First-principles data

formula; space group; case; theory; remark; result; experiment
ScZrRuCo; F-43m; on the lattice of ScZrRuIr; DFT-r2SCAN; -; "spin polarization near E_F 14.06 %; largest local magnetic moment (spin contribution) 1.293 μB"; -
Re2FeAl; Pmmm; -; DFT-PBEsol; -; "spin polarization near E_F 9.28 %; largest normal-mode wavenumber at the simulation cell's Brillouin-zone center 406.9 cm⁻¹"; -
Ti-Cu-Hg compound Ti4CuHg3; I4/mmm, No. 139; -; DFT-r2SCAN; -; "spin polarization near E_F 14.01 %; largest normal-mode wavenumber at the simulation cell's Brillouin-zone center 237.8 cm⁻¹; largest local magnetic moment (spin contribution) 0.895 μB"; -
MnSe2; P63/mmc; -; optB88-vdW; not the ground state; "spin polarization near E_F -34.49 %; largest local magnetic moment (spin contribution) 2.212 μB"; MnSe2 (pyrite, Pa-3): ordered moment 5 μB (for Mn)
Ba2IrNiO6; Fm-3m; -; DFT-PBEsol; -; "spin polarization near E_F 54.45 %; largest local magnetic moment (spin contribution) 1.677 μB"; -
yttrium molybdenum tungsten oxide Y2MoWO8; C2, No. 5; -; DFT-PBEsol; doubtful: two programs disagree under PBEsol; "spin polarization near E_F 31.39 %; largest local magnetic moment (spin contribution) 0.753 μB"; -
calcium copper fluoride CaCuF6; R-3, No. 148; +1.6% biaxial strain in the (0001) plane, other dimensions held; WC; -; "spin polarization near E_F 99.93 %; largest local magnetic moment (spin contribution) 0.465 μB"; -
Au2CrO2; P-3m1; +1% biaxial strain in the (0001) plane; DFT-PBEsol; -; "spin polarization near E_F 86.70 %; largest local magnetic moment (spin contribution) 2.302 μB; total energy per atom referenced to zero strain 2.173 meV/atom; mean in-plane stress (negative in compression) 2.798 GPa"; -
Pt-Ni compound Pt7Ni2; P-31m, No. 162; at 5 GPa; BEEF-vdW; doubtful; spin polarization near E_F -46.45 %; -
V-Zn-Fe compound V2Zn5Fe; C222, No. 21; -; DFT-PBEsol; doubtful: it relaxed to a cell whose proportions differ from the given one's by over 8%; "spin polarization near E_F 45.02 %; G_VRH 41.88 GPa; VRH Young's modulus 113.3 GPa; Poisson's ratio (Hill) 0.353; longitudinal wave velocity of the polycrystalline aggregate 4.884 km/s; polycrystalline shear wave velocity 2.327 km/s"; -
vanadium iron antimonide VFeSb; P6_3/mmc, No. 194; +1.5% uniaxial strain along [1-100]; DFT-PBEsol; doubtful; "spin polarization near E_F 10.75 %; largest local magnetic moment (spin contribution) 0.309 μB"; -
KErPo2; P6_3/mmc, No. 194; -; DFT-r2SCAN; -; "spin polarization near E_F -80.69 %; largest local magnetic moment (spin contribution) 2.704 μB"; -
Er2SbO2; I4/mmm, No. 139; -; DFT-PBEsol; -; "spin polarization near E_F -94.30 %; largest local magnetic moment (spin contribution) 2.740 μB"; -
CoPd7; Fm-3m; -; BLYP; -; "spin polarization near E_F -48.80 %; largest local magnetic moment (spin contribution) 2.114 μB"; -
V-Pd compound VPd3; Pm-3m, No. 221; -; DFT-r2SCAN; -; "spin polarization near E_F 59.60 %; largest local magnetic moment (spin contribution) 1.676 μB"; -
ordered EuS0.25Te0.75; C2/m, No. 12; -; DFT-PBEsol; -; "spin polarization near E_F 94.91 %; largest local magnetic moment (spin contribution) 6.806 μB"; -
platinum nickel silicide PtNiSi; F-43m, No. 216; on the lattice of PtPdSi; MS-PBEl; -; spin polarization near E_F 18.07 %; -
Ti2Zn; P63/mmc; on the lattice of Ti2Al; DFT-r2SCAN; -; "spin polarization near E_F 10.62 %; largest local magnetic moment (spin contribution) 1.143 μB"; -
ruthenium copper bismuth oxide RuCuBi2O6; R3, No. 146; at 4 GPa; DFT-PBEsol; not the ground state; "spin polarization near E_F -8.40 %; largest local magnetic moment (spin contribution) 1.047 μB"; -
Mg-Sr-Er compound Mg8Sr3Er; P-4m2, No. 115; -; DFT-r2SCAN; -; "spin polarization near E_F -16.58 %; largest local magnetic moment (spin contribution) 2.640 μB; Mg2Sr–Mg2Er mixing energy (Fd-3m endmembers as reference) 13.56 meV/atom"; -
W-Cu compound WCu5; R32, No. 155; -; DFT-r2SCAN; -; "spin polarization near E_F 29.92 %; largest local magnetic moment (spin contribution) 0.698 μB"; -
Rb2PdCuF6; Fm-3m; -; DFT-r2SCAN; -; "spin polarization near E_F 99.89 %; largest local magnetic moment (spin contribution) 1.288 μB"; -
cubic perovskite BaRuO3; Pm-3m, No. 221; -; DFT-r2SCAN; -; spin polarization near E_F -54.58 %; -
L12 Pt3Ni; Pm-3m, No. 221; +2.25% shear strain between [110] and [001]; DFT-r2SCAN; doubtful; spin polarization near E_F -30.91 %; -
tantalum niobium vanadium sulfide Ta2NbVS8; Pmm2, No. 25; -; DFT (LDA); doubtful; spin polarization near E_F -2.03 %; -
CoGe2; Pnnm; on the lattice of IrGe2; DFT-r2SCAN; doubtful; spin polarization near E_F 23.96 %; -
Zr3V3C5N; P4/mmm, No. 123; -; DFT-r2SCAN; doubtful; spin polarization near E_F 38.42 %; -
iron silicide FeSi; P6/mmm, No. 191; -; r²SCAN+rVV10; doubtful; spin polarization near E_F -38.53 %; -
Sc4HfTiIn6; I4/mmm; +1.5% biaxial strain in the (001) plane; DFT-r2SCAN; -; "spin polarization near E_F 19.49 %; largest local magnetic moment (spin contribution) 0.947 μB"; -
cubic SrNiO3; -; -; DFT-r2SCAN; doubtful; spin polarization near E_F -40.59 %; -
cobalt niobium oxide Co3Nb2O8; P-1, No. 2; -; DFT-PBEsol; -; "spin polarization near E_F -93.01 %; G_VRH 59.21 GPa; VRH Young's modulus 160.0 GPa; largest local magnetic moment (spin contribution) 2.519 μB; Poisson's ratio (Hill) 0.351; longitudinal wave velocity of the polycrystalline aggregate 6.609 km/s"; -
Mn-Co-Zn compound MnCoZn4; P4/mmm, No. 123; -3% uniaxial strain along [100], other dimensions held; DFT (LDA); doubtful; spin polarization near E_F -14.24 %; -